Simulation summary

[HSE06] zinc-blende SiC, boron-boron pair (BSi–BC), 3C polytype, charge -1, spin 1/2, about C3v symmetry, nucleus: Si with 4 C at 1.88 to 1.89 Å, 4.79 Å from the atom with the most spin, mean of 3 alike: Voronoi spin population of the atom = 0.003 electrons, atomic p spin population ρ_p (PAW sphere) = 0.001 electrons, N_d↑ − N_d↓ in the atom's PAW sphere = 0.001 electrons
[r²SCAN ΔSCF on r²SCAN+rVV10 geometries] clean W(110), surface W atom (bonded to 10 W, and to C of the adsorbate; 0.1 Å above the adsorbate-free surface's top heavy atom; one of 2 alike) beside the adsorbed product of the step Ni(CO)4 → Ni(CO)3* + CO*, surface coverage 0.88 nm⁻² (remark: its lab check passed, but had no case like this; the product may have lower forms): BE(W 4f7/2) relative to the Fermi edge with single-line experimental calibration = 31.29 eV, XPS chemical shift of W 4f7/2 from the substrate component = -0.10 eV, W 4f7/2 CLS in the initial-state approximation, relative to the substrate peak = -0.06 eV, final-state contribution to the W 4f7/2 core-level shift relative to the substrate peak = -0.04 eV
[r2SCAN] tetragonal (P42/nmc) Hf0.5Zr0.5O2 with Y on 6.25% of the cation sites and P on 6.25% of the cation sites, stress-free, one quasi-random Hf14Zr14Y2P2O64 cell (remark: not checked against measurements; the tetragonal cell is distorted, and is tetragonal only on average): shortest cell edge in the pseudocubic setting = 5.089 Å, intermediate pseudocubic lattice parameter = 5.120 Å, largest pseudocubic lattice parameter = 5.207 Å
[HSE06] tetragonal rutile SnO2, carbon incorporated on the oxygen sublattice (CO), charge +3, spin 1/2, about C1 symmetry, nucleus: O with 1 C at 1.38 Å and 2 Sn at 2.25 to 2.29 Å, 1.38 Å from the atom with the most spin (remark: this charge is never the stable one; a lower, rearranged state exists): isotropic hyperfine interaction with the oxygen-17 nucleus = -4.03 MHz, anisotropic ¹⁷O hyperfine coupling constant b (A∥ = a + 2b) = -8.42 MHz, eQV_zz/h at the ¹⁷O nucleus = -7.78 MHz, EFG asymmetry parameter η = 0.23, Voronoi spin population of the atom = 0.048 electrons, s-orbital spin population in the atom's PAW sphere = 0.001 electrons
[r2SCAN] a-Ga-Zn-O (cation ratio Ga:Zn = 1:1), O atom (bonded to 1 Ga and 2 Zn; 3.52 Å from the defect) at an O vacancy (charge 0; the missing O was bonded to 1 Ga and 3 Zn; nearest metals Zn at 1.6 Å, Ga at 1.6 Å, Zn at 1.8 Å, Ga at 3.0 Å and Zn at 3.0 Å) (remark: not checked against measurements; a learned potential made the glass; with the core hole its sign may differ): initial-state O 1s binding energy relative to the average for oxygen in the defect-free film = -0.23 eV, change in the atom's initial-state O 1s binding energy on introducing the defect = -0.02 eV
[harmonic transition-state theory on optB88-vdW//rev-vdW-DF2] hydrogen transfer from adsorbed SiH3CH3 to the Si-terminated (10-11) surface of hexagonal MoSi2 to form adsorbed SiH2CH3 (remark: the same calculation in rev-vdW-DF2 missed its lab check on barriers): log10 k_f(200 °C) in s⁻¹ = 6.0, log10 k_f(300 °C) in s⁻¹ = 7.0, log10 k_f(400 °C) in s⁻¹ = 7.7, log10(k_rev/s⁻¹) at 300 °C, per site at unit coverages = 0.8, log10 of the reactive uptake coefficient per gas-surface collision at T = 300 °C = -4.6
[LAK on r²SCAN geometries] substitutionally Sb-doped MgZnO2 (Pmc21, 6.25% of Zn sites, 1.3×10²¹ cm⁻³), ordered alloy, periodic neutral dopants, undoped r2SCAN lattice, site symmetry m, no SOC (remark: the same calculation in HSE06 missed its lab check; another form is close in energy, and other methods may prefer it; the mass is rough, as the band is strongly mixed): conduction-electron optical mass m_opt = 0.653 m_0, bare plasma frequency ω_p = 1.67 eV
[r²SCAN+rVV10] polar o-ZrO2 with 6.25% of the cations replaced by Sr and 3.12% of the O sites left vacant as compensation, (111)-oriented film at -2% biaxial strain, single Zr30Sr2O62 special quasirandom structure, lowest unconstrained polarization-switching path found for 32 formula units (remark: not checked against measurements; the path passes a structure below both polar states): ferroelectric switching barrier = 20.8 meV per formula unit